Simulation summary

| formula | space group | case | theory | result |
|---|---|---|---|---|
| Ti2WAl2 | C2/m | - | vdW-DF | density of states N(E) averaged over approximately E_F ± 0.2 eV 0.709 states/eV per atom |
| W2Co3PtNi2 | Pmm2, No. 25 | uniaxial [001] strain of +1.5%, laterally clamped | DFT-HSE06 | density of states N(E) averaged over approximately E_F ± 0.2 eV 0.448 states/eV per atom; energy difference ΔE with respect to the unstrained lattice 3.289 meV atom⁻¹; longitudinal stress in uniaxial tension (+) or compression (−) 5.569 GPa |
| LaNiBi2 | P4/nmm | - | rMS-RPBEl | density of states N(E) averaged over approximately E_F ± 0.2 eV 0.659 states/eV per atom |
| LaLuAsBi | R3m, No. 160 | at the lattice parameters of LaLuSbBi | rSCAN | density of states N(E) averaged over approximately E_F ± 0.2 eV 0.101 states/eV per atom |